DFT results

Q: What does AM05 give for ScZnPO [P4/nmm]?
A: The hole conductivity effective mass (directional harmonic mean) is 0.405 mₑ.